Q: What does LAK give for CuCdAsSe4 (I-4)?
A: The calculated Eg,dir − Eg (LAK) is 0.00 eV.

Task: estimate the PBEsol result for potassium sodium niobate (KNaNb2O6) (R3, No. 146).
Answer: calculated energy band gap 2.26 eV

Task: estimate the HSE06 result for ZnK2SbCl (P63/mmc, No. 194).
Answer: calculated energy band gap 1.47 eV

Task: estimate the r2SCAN result for OsMgCaH6 (F-43m, No. 216).
Answer: magnetic moment 0.00 Bohr magnetons per atom

Q: What does rev-vdW-DF2 give for Bi2Sr2IBr (P4mm, No. 99)?
A: The formation energy per atom is -1.32 eV per atom.

Q: What does r2SCAN give for LaBa2CsO4 (Cmmm, No. 65)?
A: The calculated density is 6.01 g/cm3, the signed distance to the hull of all other phases (positive above) is 14 meV/atom and the cohesion energy is 5.27 eV per atom.

Q: What does r2SCAN give for GaSi2P (R3m, No. 160)?
A: The average volume per atom is 20.2 A^3/atom.

Q: What does the Wannier-Mott model (on r²SCAN's masses and permittivity) give for antiperovskite Na3OCl?
A: The Wannier-Mott exciton radius is 4.4 Å and the Wannier-Mott exciton binding energy is 0.611 eV.

Task: estimate the r2SCAN result for AlScC (Cmcm, No. 63).
Answer: phonon-limited resistivity at room temperature along the most conductive direction (r2SCAN) 12.01 μΩ·cm, r2SCAN electrical resistivity anisotropy ratio (max/min) 2.64, phonon contribution to the resistivity at 77 K (Ziman formula, r2SCAN meta-GGA) 1.14 μΩ·cm, temperature coefficient of the phonon-limited resistivity at room temperature in r2SCAN 0.48 % per K, Drude relaxation time at room temperature (r2SCAN) 35.0 fs and r2SCAN plasma frequency 2.64 eV

Q: What does r2SCAN give for GaPb2F7 (Fm-3m, No. 225)?
A: The formation energy per atom is -2.16 eV per atom.

Task: estimate the r2SCAN result for Y2La3C (P63/mmc, No. 194).
Answer: average volume per atom 30.3 A^3/atom

Task: estimate the r²SCAN+rVV10 result for B2CN2 (Cm).
Answer: calculated Kane energy EP of the lowest direct interband transition 2.25 eV